{"formula": "Sc6CuSe5", "sg": "C2/m, No. 12", "xc": "r2SCAN", "N_3d(EF) of Cu in states/(eV·Cu atom)": 0.092, "N_3d(EF) of Sc in states/(eV·Sc atom)": 0.45, "N_4p(EF) of Se in states/(eV·Se atom)": 0.041}
{"formula": "InZn4Ag8", "sg": "C2/m, No. 12", "xc": "r2SCAN", "N_4d(EF) of Ag in states/(eV·Ag atom)": 0.037, "N_3d(EF) of Zn in states/(eV·Zn atom)": 0.005, "N_5s(EF) of In in states/(eV·In atom)": 0.069, "N_5p(EF) of In in states/(eV·In atom)": 0.55}
{"formula": "Pt4SrBa5", "sg": "C2/m, No. 12", "xc": "r2SCAN", "N_5d(EF) of Ba in states/(eV·Ba atom)": 0.47, "N_4d(EF) of Sr in states/(eV·Sr atom)": 0.22, "N_5d(EF) of Pt in states/(eV·Pt atom)": 0.039}
{"formula": "RhCoCr2", "sg": "Pmmm, No. 47", "xc": "r2SCAN", "N_3d(EF) of Cr in states/(eV·Cr atom)": 0.82, "N_3d(EF) of Co in states/(eV·Co atom)": 0.52, "N_4d(EF) of Rh in states/(eV·Rh atom)": 0.57}
{"formula": "In5CrMg", "sg": "P4/mmm, No. 123", "xc": "r2SCAN", "N_3d(EF) of Cr in states/(eV·Cr atom)": 0.47, "N_5s(EF) of In in states/(eV·In atom)": 0.13, "N_5p(EF) of In in states/(eV·In atom)": 0.28}
{"formula": "CrAu14Ge", "sg": "Amm2", "xc": "r2SCAN", "N_3d(EF) of Cr in states/(eV·Cr atom)": 0.55, "N_5d(EF) of Au in states/(eV·Au atom)": 0.096, "N_4s(EF) of Ge in states/(eV·Ge atom)": 0.078, "N_4p(EF) of Ge in states/(eV·Ge atom)": 0.58}
{"formula": "Mg2ZrPt3", "sg": "P-3m1", "xc": "r2SCAN", "N_4d(EF) of Zr in states/(eV·Zr atom)": 0.85, "N_5d(EF) of Pt in states/(eV·Pt atom)": 0.30}
{"formula": "ZnLa3O", "sg": "Cmcm, No. 63", "xc": "r2SCAN+rVV10", "N_5d(EF) of La in states/(eV·La atom)": 0.83, "N_4f(EF) of La in states/(eV·La atom)": 0.092, "N_3d(EF) of Zn in states/(eV·Zn atom)": 0.012, "N_2p(EF) of O in states/(eV·O atom)": 0.038}
{"formula": "Ti5WRh4", "sg": "P4/mmm", "xc": "r2SCAN", "N_3d(EF) of Ti in states/(eV·Ti atom)": 0.85, "N_5d(EF) of W in states/(eV·W atom)": 0.59, "N_4d(EF) of Rh in states/(eV·Rh atom)": 0.58}
{"formula": "Ga2Zn5Pt4", "sg": "P2/m, No. 10", "xc": "r2SCAN", "N_5d(EF) of Pt in states/(eV·Pt atom)": 0.19, "N_3d(EF) of Zn in states/(eV·Zn atom)": 0.007, "N_4s(EF) of Ga in states/(eV·Ga atom)": 0.044, "N_4p(EF) of Ga in states/(eV·Ga atom)": 0.30}
{"formula": "ReNiBa2O6", "sg": "Fm-3m, No. 225", "xc": "r2SCAN+U", "N_5d(EF) of Ba in states/(eV·Ba atom)": 0.12, "N_3d(EF) of Ni in states/(eV·Ni atom)": 0.029, "N_5d(EF) of Re in states/(eV·Re atom)": 2.61, "N_2p(EF) of O in states/(eV·O atom)": 0.31}
{"formula": "GaMnNbC", "sg": "P-3m1, No. 164", "xc": "r2SCAN", "N_4d(EF) of Nb in states/(eV·Nb atom)": 0.66, "N_3d(EF) of Mn in states/(eV·Mn atom)": 0.69, "N_4s(EF) of Ga in states/(eV·Ga atom)": 0.009, "N_4p(EF) of Ga in states/(eV·Ga atom)": 0.13, "N_2p(EF) of C in states/(eV·C atom)": 0.058}
{"formula": "Nb4C2PS", "sg": "P-6m2, No. 187", "xc": "r2SCAN", "N_4d(EF) of Nb in states/(eV·Nb atom)": 0.60, "N_2p(EF) of C in states/(eV·C atom)": 0.076, "N_3p(EF) of P in states/(eV·P atom)": 0.13, "N_3p(EF) of S in states/(eV·S atom)": 0.15}
{"formula": "Ru3FeTa4", "sg": "I4/mmm, No. 139", "xc": "r2SCAN", "N_5d(EF) of Ta in states/(eV·Ta atom)": 0.70, "N_3d(EF) of Fe in states/(eV·Fe atom)": 0.27, "N_4d(EF) of Ru in states/(eV·Ru atom)": 0.60}
{"formula": "Sn5Ga2Ca5", "sg": "C2/m, No. 12", "xc": "r2SCAN", "N_3d(EF) of Ca in states/(eV·Ca atom)": 0.33, "N_4s(EF) of Ga in states/(eV·Ga atom)": 0.14, "N_4p(EF) of Ga in states/(eV·Ga atom)": 0.41, "N_5s(EF) of Sn in states/(eV·Sn atom)": 0.039, "N_5p(EF) of Sn in states/(eV·Sn atom)": 0.37}
{"formula": "Al8Cu4Tm", "sg": "I4/mmm, No. 139", "xc": "r2SCAN", "N_5d(EF) of Tm in states/(eV·Tm atom)": 0.55, "N_3d(EF) of Cu in states/(eV·Cu atom)": 0.070, "N_3p(EF) of Al in states/(eV·Al atom)": 0.18}